Simulation summary

Compound; Space group; Functional; Remark; Mixing enthalpy with respect to P2/m Ba2SrPbTe4 and P2/m Ba2SrPbS4 [meV per atom]
Ba2SrPbTe2S2; P2/m, no. 10; DFT (PBEsol); doubtful: the cell and its end members may not have kept one structure; 77.20